Simulation summary

When CaPt₃Ge₂ (P6/mmm, no. 191) is calculated with r²SCAN, the computed band gap with spin-orbit coupling is 0.00 eV.
When SrRh₂Ge (Cmcm, no. 63) is calculated with r²SCAN, the nearest neighbours (Rh–Ge) is 2.41 Å and the nearest neighbours (Sr–Rh) is 3.18 Å.
We ran r²SCAN on CsCaVO4 (P21/m) and found that its electrons per atom (filled shells, Cs 5p) is 5.9, its band centre from the valence band top (filled shells, Cs 5p) is -6.16 eV, its electrons per atom (filled shells, V 3d) is 3.0, its band centre from the valence band top (filled shells, V 3d) is -2.46 eV, its electrons per atom (filled shells, O 2p) is 5.0 and its band centre from the valence band top (filled shells, O 2p) is -1.39 eV.
We ran r²SCAN on LiLa2Ge4Si2 (Cmmm) and found that its states at the Fermi level per eV per atom of its element (La 5d) is 0.27, its states at the Fermi level per eV per atom of its element (La 4f) is 0.069, its states at the Fermi level per eV per atom of its element (Ge 4s) is 0.027, its states at the Fermi level per eV per atom of its element (Ge 4p) is 0.30 and its states at the Fermi level per eV per atom of its element (Si 3p) is 0.18.
We ran r²SCAN on MgAu₃Ga (Pmmn, no. 59) and found that its field gradient Vzz (Mg) is 1.85 ×10²¹ V/m², its field gradient's asymmetry (Mg) is 0.87, its quadrupole coupling size (Mg) is 8.91 MHz, its highest NQR line (Mg) is 2.41 MHz, its field gradient Vzz (Ga) is -8.57 ×10²¹ V/m² and its field gradient's asymmetry (Ga) is 0.26.
When HfPd₈Sb₂ (Immm, no. 71) is calculated with r²SCAN, the interband ε2 (0.5 eV) is 71, the interband ε2 (0.75 eV) is 41, the interband ε2 (1 eV) is 36, the interband ε2 (1.25 eV) is 29, the interband ε2 (1.5 eV) is 29 and the interband ε2 (2 eV) is 21.
We ran r²SCAN+rVV10 on C10H16Br6In2P2 (Pm) and found that its elastic constant (C11) is 13.7 GPa, its elastic constant (C12) is 4.8 GPa, its elastic constant (C13) is 7.9 GPa, its elastic constant (C22) is 14.8 GPa, its elastic constant (C23) is 7.8 GPa and its elastic constant (C33) is 14.6 GPa.
When Co₂Al₃ (I4/mmm, no. 139) is calculated with r²SCAN, the energy of formation is -0.5 eV/atom.